Within rVV10, C2N2Te (Cmce) (at 4.5 GPa) is found to have a volume of 18 Å³ per atom. tetragonal Al<sub>2</sub>LaSi<sub>2</sub> (P4/mmm, tetragonal) was studied in PET-OMAD-S (machine-learned potential), where its volume equals 19 Å³ per atom.